DFT results

1. rhombohedral Mg4 Se3 Te1 in R3m, #160, (0001) in-plane biaxial strain of -3%: LDA V/N 26.6 A^3/atom